- ZrNi4Zn [#216], -0.8% uniaxial deformation along [001]: DFT (LDA) DOS within ~0.2 eV of EF 0.578 states/eV per atom, strain energy 0.457 meV/atom, stress along the uniaxial loading direction (positive for tension) -1.638 GPa